Calculated properties

Ca$_6$Sn$_2$O (Fm$\bar{3}$m) by HSE06 hybrid DFT -> calculated band gap E$_g$ 0.64 eV
In24RuSi11S36 (P1) by r2SCAN+rVV10 -> magnetic moment 0.00 μB per atom
ErNbO4 (C2/c) by DD-r2SCANH (remark: 4f levels left out) -> DD-r²SCANH direct–fundamental gap difference E$_g$,dir − E$_g$ 0.17 eV
Tl$_4$Au$_6$Se$_5$ (P31m) by r2SCAN meta-GGA -> shear modulus μ 4 GPa, E-modulus 11 GPa
Ca2YBiO6 (P21/c) by r2SCAN meta-GGA -> K$_0$ 134 GPa
CuGa$_5$Se$_8$ (P$\bar{4}$2m) by HSE06 hybrid DFT -> calculated lowest direct bandgap 1.62 eV
Sc2Tc3Si4 (P21/c), (10-2) surface by r2SCAN meta-GGA -> workfunction 3.77 eV
AlS (Pnnm) by r2SCAN meta-GGA -> magnetic moment 0.00 μB per atom
CsRe(PO$_4$)$_2$ (P$\bar{3}$) by r2SCAN meta-GGA (remark: the magnetic order is undecided) -> magnetic moment 0.00 μB per atom
InGeSe3 (R-3) by HSE06+D3 -> calculated lowest direct bandgap 1.94 eV, calculated band gap with SOC 1.43 eV, crystallographic density D$_x$ 5.84 g cm⁻³, energy relative to the most stable decomposition products -46 meV per atom
Zn$_2$TaN$_3$ (Cmc2$_1$) by a search for surface states (r2SCAN) -> calculated extent of unoccupied surface states into the band gap 0.03 eV, calculated extension of filled surface states into the gap from the valence band edge 0.04 eV, calculated total in-gap energy width of surface states 0.07 eV
Ti3Cd3O (Fd-3m), (100) surface by r2SCAN+rVV10 (remark: perhaps lowered by a distortion) -> E$_{surf}$ 1.22 J/m^2
Ag2CdGeS4 (Pmn21) by HSE06 with spin-orbit coupling where it matters, averaged at 300 K, over all directions -> average hole effective mass (HSE06) 0.89 mₑ
Rh$_4$Pt$_5$(301) surface (I4/mmm), slab: large by RPBE -> OH adsorption energy using the revised PBE functional of Hammer, Hansen and Nørskov 0.50 eV, OOH adsorption energy using the revised PBE functional of Hammer, Hansen and Nørskov 3.70 eV, OH adsorption energy minus OOH adsorption energy using the RPBE functional -3.19 eV
LaAc4Pt4 (C2/m) by r2SCAN meta-GGA -> shear modulus μ 23 GPa, E-modulus 60 GPa
MgV$_3$O$_6$ (P1) by r2SCAN+U -> shear modulus μ 63 GPa, E-modulus 158 GPa
Cd$_2$ZnTe$_2$S (Cmc2$_1$) by r2SCAN+rVV10 -> heat of formation -0.61 eV per atom
Sc$_2$OsIr (Fm$\bar{3}$m) by DFT (PBEsol) -> magnetic moment 0.00 μB per atom
MgBeGe$_2$As$_4$ (I$\bar{4}$) by r2SCAN meta-GGA -> heat of formation -0.26 eV per atom
Ca$_3$TeO$_6$(010) surface (P2$_1$/c) by r2SCAN meta-GGA -> E$_{surf}$ 1.36 J/m^2
Ca$_3$SbBO$_3$ (P6$_3$/mmc) by r2SCAN meta-GGA -> K$_0$ 67 GPa
V$_{64}$Al$_{31}$GeC$_{32}$ (P$\bar{6}$m2) by r2SCAN meta-GGA -> V/N 11.8 Å³/atom
YHf$_2$N$_3$ (P$\bar{3}$m1) by r2SCAN meta-GGA -> Wulff shape elongation 1, flatness of the Wulff construction 1.01, Wulff area ratio A$_{hkl}$/A$_{total}$ for the dominant form 94 %, weighted surface energy of the Wulff shape 1.557 J/m^2, energy of formation of a 5 nm nanocrystal -1.766 eV per atom, Wulff crystal sphericity 0.82
RuPS (P2$_1$/c) by r2SCAN meta-GGA -> crystallographic density D$_x$ 6.04 g cm⁻³, energy relative to the most stable decomposition products 92 meV per atom, energy of cohesion 4.90 eV per atom; vs expt.: density 6.04 g/cm³ (arsenopyrite type, 298 K, X-ray density)
ordered CaTa$_{0.125}$Nb$_{0.875}$O$_4$ (P1) by r2SCAN meta-GGA -> crystallographic density D$_x$ 4.08 g cm⁻³, energy relative to the most stable decomposition products 68 meV per atom, energy of cohesion 6.23 eV per atom
ordered Mg$_{0.25}$Hg$_{0.25}$Zn$_{0.5}$Se (I$\bar{4}$2m) by DD-r2SCANH with spin-orbit coupling -> calculated band gap E$_g$ 2.22 eV
Cu3PSe4 (Pmn21) by DD-r2SCANH with spin-orbit coupling -> DD-r²SCANH direct–fundamental gap difference E$_g$,dir − E$_g$ 0.00 eV
Na$_2$MnCr$_2$O$_6$ (C2/m) by r2SCAN+U (on a learned potential's structures, which DFT didn't relax again where its forces were small, with any size correction from that potential's own relaxations) -> lowest energy barrier for long-range migration of interstitial Cu 0.892 eV
Bi$_3$CuGe$_6$O$_{18}$ (P1) by r2SCANh -> heat of formation -1.51 eV per atom
BiThTe(001) surface (P4/nmm) by r2SCAN meta-GGA -> r²SCAN adsorption energy E$_{ads}$ of molecularly adsorbed H$_2$O -0.84 eV
ordered Ca$_4$Hf$_{0.125}$Ti$_{0.875}$N$_4$ (P1) by r2SCANh -> calculated band gap E$_g$ 2.48 eV
Ba2La2Co4O11 (Pmmm) by HSE06 hybrid DFT -> calculated band gap E$_g$ 2.30 eV